Computed values

compound & symmetry & method & remark & density of states within about 0.2 eV of the Fermi energy [states/eV per atom] \\
\hline
RuCoGa2 & Fm-3m & WC & doubtful & 0.404 \\